Calculations on the (100) surface of RbCs2I3 (Immm, No. 71) (5.3 Å film) with HSE12s yield a calculated direct gap E_g,dir of 4.601 eV.